calcium nickel carbide (Ca$_2$NiC$_2$) (C2/c)
functional: DFT (r2SCAN)
second-order elastic constant C$_{11}$: 129 GPa
second-order elastic constant C$_{12}$: 40.7 GPa
second-order elastic constant C$_{13}$: 82.7 GPa
second-order elastic constant C$_{22}$: 105 GPa
second-order elastic constant C$_{23}$: 22.6 GPa
second-order elastic constant C$_{33}$: 103 GPa

barium antimonide (Ba$_3$Sb$_4$) (Fdd2)
functional: r2SCAN+rVV10
second-order elastic constant C$_{44}$: 13.7 GPa
second-order elastic constant C$_{55}$: 12.0 GPa
second-order elastic constant C$_{66}$: 20.8 GPa

niobium carbide (NbC) (P6$_3$/mmc)
functional: DFT (r2SCAN)
second-order elastic constant C$_{11}$: 572 GPa
second-order elastic constant C$_{12}$: 168 GPa
second-order elastic constant C$_{13}$: 193 GPa
second-order elastic constant C$_{33}$: 547 GPa
second-order elastic constant C$_{44}$: 150 GPa

intermetallic Co$_5$Al$_6$ (Immm)
functional: DFT (r2SCAN)
second-order elastic constant C$_{11}$: 320 GPa
second-order elastic constant C$_{12}$: 81.9 GPa
second-order elastic constant C$_{13}$: 46.1 GPa
second-order elastic constant C$_{22}$: 308 GPa
second-order elastic constant C$_{23}$: 86.1 GPa
second-order elastic constant C$_{33}$: 313 GPa